Simulation summary

When diffusion of the interstitial H along the Σ7 (321)[-111] symmetric tilt grain boundary in CsCl-type NiAl is calculated with RPBE (remark: not checked against measurements), the segregation energy referenced to the identical defect in bulk NiAl (negative values favor segregation) is -0.47 eV.